{"formula": "Zr₂TaRh", "sg": "P4/mmm, tetragonal", "case": "neutral rhodium-on-zirconium antisite defect, 32-atom cell", "xc": "r2SCAN meta-GGA", "mean outward shift of the defect site's first shell of neighbours [Å]": -0.019, "largest shift of a host atom [Å]": 0.281}
{"formula": "Mg₂Cd₃S₅", "sg": "Imm2, orthorhombic", "case": "neutral vacancy on the cadmium sublattice (site 1 of 2), 30-atom cell", "xc": "r2SCAN meta-GGA", "mean outward shift of the defect site's first shell of neighbours [Å]": -0.051, "largest shift of a host atom [Å]": 0.071}
{"formula": "SrHfO₃", "sg": "R3̄, rhombohedral", "case": "neutral vacancy on the strontium sublattice, 30-atom cell", "xc": "r2SCAN meta-GGA", "mean outward shift of the defect site's first shell of neighbours [Å]": 0.189, "largest shift of a host atom [Å]": 0.292}
{"formula": "HfTiMoPd", "sg": "P4mm, tetragonal", "case": "neutral hafnium-on-palladium antisite defect, 32-atom cell", "xc": "r2SCAN meta-GGA", "mean outward shift of the defect site's first shell of neighbours [Å]": 0.019, "largest shift of a host atom [Å]": 0.116}
{"formula": "Pd₃Ag₂Al", "sg": "C2/m, monoclinic", "case": "neutral vacancy on the silver sublattice (site 2 of 3), 36-atom cell", "xc": "r2SCAN meta-GGA", "mean outward shift of the defect site's first shell of neighbours [Å]": -0.106, "largest shift of a host atom [Å]": 0.219}
{"formula": "Pt₅TlAs", "sg": "P4/mmm, tetragonal", "case": "neutral vacancy on the thallium sublattice, 28-atom cell", "xc": "r2SCAN meta-GGA", "mean outward shift of the defect site's first shell of neighbours [Å]": -0.089, "largest shift of a host atom [Å]": 0.120}
{"formula": "Nb₆WAl", "sg": "Pm3̄, cubic", "case": "neutral vacancy on the tungsten sublattice, 32-atom cell", "xc": "r2SCAN meta-GGA", "mean outward shift of the defect site's first shell of neighbours [Å]": 0.016, "largest shift of a host atom [Å]": 0.025}
{"formula": "BeO", "sg": "Pm-3n", "case": "neutral O vacancy, 48-atom cell", "xc": "HSE06 hybrid DFT", "mean outward shift of the defect site's first shell of neighbours [Å]": -0.043, "largest shift of a host atom [Å]": 0.070}
{"formula": "Ta₃W", "sg": "R3̄m, rhombohedral", "case": "neutral vacancy on the tantalum sublattice, 32-atom cell", "xc": "r2SCAN meta-GGA", "mean outward shift of the defect site's first shell of neighbours [Å]": -0.111, "largest shift of a host atom [Å]": 0.142}
{"formula": "In₃GaAl₃P₇", "sg": "Imm2, orthorhombic", "case": "neutral vacancy on the indium sublattice (site 3 of 3), 28-atom cell", "xc": "r2SCAN meta-GGA", "mean outward shift of the defect site's first shell of neighbours [Å]": -0.096, "largest shift of a host atom [Å]": 0.105}
{"formula": "Zr₁₀Ga₃Bi₃", "sg": "P6̄2m, hexagonal", "case": "neutral vacancy on the gallium sublattice, 32-atom cell", "xc": "r2SCAN meta-GGA", "mean outward shift of the defect site's first shell of neighbours [Å]": 0.028, "largest shift of a host atom [Å]": 0.418}
{"formula": "Pt₅Cu₆Zn", "sg": "Immm, orthorhombic", "case": "neutral vacancy on the platinum sublattice (site 2 of 3), 36-atom cell", "xc": "r2SCAN meta-GGA", "mean outward shift of the defect site's first shell of neighbours [Å]": -0.041, "largest shift of a host atom [Å]": 0.076}
{"formula": "Ni₆InSn", "sg": "P6̄m2, hexagonal", "case": "neutral indium-on-nickel antisite defect (site 1 of 2), 24-atom cell", "xc": "r2SCAN meta-GGA", "mean outward shift of the defect site's first shell of neighbours [Å]": 0.066, "largest shift of a host atom [Å]": 0.144}
{"formula": "PtSeTe", "sg": "P2₁/m, monoclinic", "case": "neutral selenium-on-platinum antisite defect, 24-atom cell", "xc": "DFT (PBEsol)", "mean outward shift of the defect site's first shell of neighbours [Å]": 0.173, "largest shift of a host atom [Å]": 0.321}
{"formula": "SnGe₃Te₄", "sg": "Pm, monoclinic", "case": "neutral vacancy on the tin sublattice, 32-atom cell", "xc": "r²SCAN+rVV10", "mean outward shift of the defect site's first shell of neighbours [Å]": -0.045, "largest shift of a host atom [Å]": 0.291}
{"formula": "Cu₉Zn₂Ge", "sg": "P4/mmm, tetragonal", "case": "neutral vacancy on the germanium sublattice, 48-atom cell", "xc": "r2SCAN meta-GGA", "mean outward shift of the defect site's first shell of neighbours [Å]": -0.039, "largest shift of a host atom [Å]": 0.068}
{"formula": "W₄STe₇", "sg": "Pm, monoclinic", "case": "neutral sulfur-on-tellurium antisite defect (site 5 of 7), 24-atom cell", "xc": "r²SCAN+rVV10", "mean outward shift of the defect site's first shell of neighbours [Å]": -0.078, "largest shift of a host atom [Å]": 0.098}
{"formula": "V₆GeSb", "sg": "Pm3̄, cubic", "case": "neutral antimony-on-germanium antisite defect, 32-atom cell", "xc": "r2SCAN meta-GGA", "mean outward shift of the defect site's first shell of neighbours [Å]": 0.062, "largest shift of a host atom [Å]": 0.063}
{"formula": "AgCu₂SbS₄", "sg": "I4̄2m, tetragonal", "case": "neutral vacancy on the silver sublattice, 32-atom cell", "xc": "r2SCAN meta-GGA", "mean outward shift of the defect site's first shell of neighbours [Å]": -0.141, "largest shift of a host atom [Å]": 0.147}
{"formula": "CaNi3Al2", "sg": "P6/mmm", "case": "neutral Ni vacancy, 36-atom cell", "xc": "r2SCAN meta-GGA", "mean outward shift of the defect site's first shell of neighbours [Å]": 0.038, "largest shift of a host atom [Å]": 0.161}
{"formula": "HfZr2S4Se2", "sg": "P-3m1", "case": "neutral Se-on-S antisite (next to 3 Zr), 36-atom cell", "xc": "r²SCAN+D3(BJ)", "mean outward shift of the defect site's first shell of neighbours [Å]": 0.033, "largest shift of a host atom [Å]": 0.040}
{"formula": "MgCu₆Al", "sg": "P6̄m2, hexagonal", "case": "neutral aluminum-on-copper antisite defect (site 1 of 2), 24-atom cell", "xc": "r2SCAN meta-GGA", "mean outward shift of the defect site's first shell of neighbours [Å]": 0.021, "largest shift of a host atom [Å]": 0.091}
{"formula": "Sn₁₂GeSiO₁₆", "sg": "P3m1, trigonal", "case": "neutral vacancy on the tin sublattice (site 3 of 4), 30-atom cell", "xc": "r2SCAN meta-GGA", "mean outward shift of the defect site's first shell of neighbours [Å]": 0.243, "largest shift of a host atom [Å]": 0.647}
{"formula": "Ta₂W₄CN₅", "sg": "P3m1, trigonal", "case": "neutral vacancy on the carbon sublattice, 48-atom cell", "xc": "r2SCAN meta-GGA", "mean outward shift of the defect site's first shell of neighbours [Å]": -0.014, "largest shift of a host atom [Å]": 0.059}